compound; space group; system; method; remark; result
AgAu; Pmma; -; r2SCAN-L; -; volume 17.9 Å³/atom
wurtzite indium monoarsenide; -; ε_[0001] = +2%, uniaxial; rMS-RPBEl; -; "energy relative to the unstrained cell 3.476 meV/atom; uniaxial stress, positive in tension 1.912 GPa"
TaRu₂In; Fm3̄m; -; LDA (VWN); -; mean Fermi velocity 2.772 10⁵ m/s
B4N2PSb; Cm; -; DFT (r2SCAN); -; "lattice constant a 13.46 Å; lattice constant b 2.669 Å; lattice constant c 5.354 Å; density 4.022 g/cm³; mean distance to the nearest neighbour 1.643 Å; β of the conventional cell 105.9 °"
LaNi7O12; Im-3; at 9 GPa; PET-OMat-S (machine-learned potential); -; volume 9.4 Å³/atom
bismuth monophosphide; R3m; P = 0.5 GPa; DFT (r2SCAN); -; enthalpy relative to the C2/m structure -7.09 meV/atom
1T-niobium(IV) sulfide; -; ε_[0001] = -1.5%, uniaxial; mBEEF; -; "density of states within about 0.2 eV of the Fermi level 0.608 states/eV per atom; mean Fermi velocity 4.476 10⁵ m/s"
PdPtNi4B2; Amm2; -0.8% biaxial strain in the (001) plane; DFT (r2SCAN); -; volume 10.3 Å³/atom
W5Co; Cmmm; -; HSE12; -; net moment 0.42 μB/atom
RbLiZnTe₂; I4̄m2; with the lattice vectors of KLiZnTe₂; DFT (r2SCAN); -; "elastic constant C33 44.32 GPa; elastic constant C44 13.88 GPa; Poisson's ratio (Hill average) 0.264; longitudinal speed of sound in a polycrystal 3.221 km/s; transverse speed of sound in a polycrystal 1.824 km/s; elastic Debye temperature 197.6 K"
C₆H₁₄N₂Te₁₀; P1̄; -; r2SCAN+D3(BJ); doubtful; hole mass (harmonic mean over directions) 1.214 m_e
Sn6H18F2N2Pd; C2/m; at 1.5 GPa; rVV10; -; volume 13.2 Å³/atom